Calculated properties

low-density a-InGaZnO4 (ρ = 5.24 g/cm³), In atom (bonded to 5 O at 2.03 to 2.29 Å), defect-free, melt-quenched sample 7 / r²SCAN (remark: such values missed their lab check, which had only other elements; a learned potential made the glass) / quadrupole coupling C_Q of ¹¹⁵In -132 MHz / field-gradient asymmetry η 0.38